First-principles data

Neutral Vac_Sn (site 1 of 2) in Ni₃AgCu₂Sn₂ (Cmmm, No. 65) (relative to the pure elements, supercell of 32 atoms) was studied in DFT-PBE, where its formation energy equals 1.79 eV.
Within PET-OMat-S (machine-learned potential), neutral Vac_Ge (site 1 of 2) in GeSi₆ (Cm, No. 8) (42-atom supercell, Si-rich conditions) is found to have a formation energy of 3.37 eV.